Ga<sub>3</sub>O<sub>3</sub>(BO<sub>3</sub>) in P6<sub>3</sub>/m was studied in r2SCAN, where its net magnetic moment equals 0.00 μB per atom.